compound & space group & functional & remark & bulk modulus K [GPa] \\
\hline
monoclinic intermetallic MgSc2In & C2/m, monoclinic & PET-MAD-S 1.6 (machine-learned potential) & - & 60 \\
monoclinic barium strontium sulfide (Ba5SrS6) & C2/m, monoclinic & SevenNet-0 (machine-learned potential) & - & 33 \\
Ni2Cu2Al2In & Amm2 & PET-OMat-S (machine-learned potential) & - & 129 \\
CoB2O4 & C2/c & MACE-MPA-0 (machine-learned potential) & not the ground state & 164 \\
monoclinic cadmium vanadium oxide (Cd2V2O7) & C2/m, monoclinic & MACE-MPA-0 (machine-learned potential) & - & 81 \\
monoclinic intermetallic Au4In4SnBi3 & Pm, monoclinic & DFT-PBEsol & - & 60 \\
monoclinic calcium aluminum bismuth oxide (Ca2AlBiO6) & P21/c, monoclinic & DFT-PBEsol & - & 152 \\
monoclinic intermetallic Ni5Cu6 & C2/m, monoclinic & EAM (force field) & - & 134 \\
tetragonal intermetallic YAgIn5 & P4/mmm, tetragonal & DFT-HSE06 & - & 56 \\
LaIr2GaGe & P4/nmm & PET-OMat-S (machine-learned potential) & - & 140 \\
monoclinic rubidium silver telluride (RbAg3Te2) & C2/m, monoclinic & DFT-HSE06 & - & 9 \\
orthorhombic barium silver tin germanide (Ba2Ag4SnGe3) & Amm2, orthorhombic & DFT-PBEsol & - & 66 \\